Calculated properties

[Boltzmann equation in r2SCAN] trigonal BaSr₂O₃ in P3̄m1: relative coherence contribution to the lattice thermal conductivity at 300 K (BTE, r2SCAN) = 6.23 %, ratio of maximum to minimum directional lattice thermal conductivity at 300 K from the Boltzmann transport equation with the r2SCAN functional = 1.02, κ_lat along the lowest-conductivity axis (T = 300 K, r²SCAN) = 4.16 W/(m·K), average relative linewidth ⟨Γ/ω⟩ at 300 K from the r2SCAN phonon Boltzmann equation = 3.79 %, Tr(κL)/3 at 300 K from DFT (r2SCAN) and the Boltzmann transport equation = 4.21 W/(m·K)
[r2SCAN] monoclinic indium orthoarsenate in P2₁/c: clamped-ion permittivity ε∞ computed with the r2SCAN functional = 4.44
[Boltzmann equation in PET-MAD, on a structure that the potential relaxed and DFT didn't] tetragonal LiCu₂AsS₄ in I4̄2m, temperature: 300: MLIP-BTE ⟨κ_lat⟩ at 300 K = 6.00 W/(m·K), κph at 300 K along the most thermally conductive direction, from the BTE using a machine learning potential (MLP) = 6.54 W/(m·K), smallest eigenvalue of κ_lat (ML potential, phonon BTE, T = 300 K) = 5.73 W/(m·K), MLIP-based Boltzmann-transport lattice thermal conductivity anisotropy (highest/lowest direction) at 300 K = 1.14, average isotopically pure lattice thermal conductivity at 300 K (BTE, machine-learning potential) = 6.04 W/(m·K), MLIP-BTE average phonon linewidth normalized by frequency at 300 K = 3.35 %
[r2SCAN] NaYIrO4 in Amm2: density ρ = 7.53 g cm⁻³, energy above the convex hull of competing phases = 42 meV/atom, crystal binding energy relative to isolated atoms = 5.53 eV per atom, total density of states (TDOS) at EF = 0.19 per eV per atom
[HSE06] delafossite CuRhO₂ in R3̄m: calculated minimum vertical gap between the valence and conduction bands = 3.01 eV
[r2SCAN+rVV10] monoclinic HgIn₂Te₂ in P2₁/m: density ρ = 7.55 g cm⁻³, energy above the convex hull of competing phases = 86 meV/atom, crystal binding energy relative to isolated atoms = 2.47 eV per atom, total density of states (TDOS) at EF = 0.35 per eV per atom
[r2SCAN] Zr3Ni4Si4 in Immm: density ρ = 6.62 g cm⁻³, energy above the convex hull of competing phases = -19 meV/atom, crystal binding energy relative to isolated atoms = 5.85 eV per atom, total density of states (TDOS) at EF = 0.20 per eV per atom
[DD-r2SCANH with spin-orbit coupling] monoclinic CsRb₂BP₂ in C2/c: energy by which the lowest direct gap exceeds the band gap with the DD-r2SCANH functional = 0.37 eV
[r2SCAN+rVV10] trigonal La₂SeS₂ in P3̄m1: r2SCAN-BTE κl ∥ a at 300 K = 3.21 W/(m·K), b-axis κl at T = 300 K obtained by solving the BTE with the r²SCAN functional = 3.21 W/(m·K), κL,c(300 K) from DFT (r2SCAN) + phonon BTE = 3.75 W/(m·K), cutoff MFP giving half of the total lattice thermal conductivity at 300 K by the BTE with the r2SCAN meta-GGA = 26.6 nm, directionally averaged lattice thermal conductivity κl at 300 K for a monoisotopic composition (Peierls–Boltzmann equation, r2SCAN) = 3.41 W/(m·K), τ_4ph⁻¹/τ_tot⁻¹ for heat-carrying modes (r2SCAN-BTE, T = 300 K) = 8.0 %
[r2SCAN] tetragonal iron trialuminide in P4₂/mnm, (111)-oriented surface, no spin: surface energy = 1.86 J/m²
[time-dependent r2SCAN] cubic Ca₃ZnO in Pm3̄m: main peak position of the TDDFT energy-loss function = 11.8 eV
[r2SCAN] SrZn2O3 in Cmc21, temperature: 300, grain: 20: κL,c(300 K) from DFT (r2SCAN) + phonon BTE = 5.29 W/(m·K)